First-principles data

low-density a-InGaZnO4 (ρ = 5.53 g/cm³), O atom (bonded to 1 In and 2 Ga; 2.97 Å from the defect) at an O vacancy holding one H (charge +1; as H on metal; the missing O was bonded to 1 In and 2 Ga; nearest metals Ga at 1.7 Å, In at 2.2 Å, Ga at 2.5 Å, Zn at 3.0 Å and Ga at 3.5 Å) by DFT (r2SCAN) (remark: such values missed their lab check; a learned potential made the glass) → C_Q(¹⁷O) 3.80 MHz, η (EFG) 0.65